Simulation summary

Formula, Case, Functional, Remark, log10 of the relative uptake rate on Cu(111) versus SiO₂ at 150 °C, log10 of the relative uptake rate on Cu(111) versus SiO₂ at 250 °C
bare Cu(111) versus amorphous SiO2 with 4.1 OH per nm², "initial uptake of Hf(NO3)4 after the inhibitor butanethiol (100 Pa; a full layer wherever it stays), precursor at 10 Pa", transition-state theory on rev-vdW-DF2//r2SCAN+rVV10 (no better than guessing on published processes), "this method missed its lab check on sticking probabilities; first steps on ideal surfaces, not a film's selectivity; one patch of a glass that a learned potential made; the slab has a lower form; this approach missed its lab check on selectivity; uptake on Cu(111) may be too high", -25.5, -20.4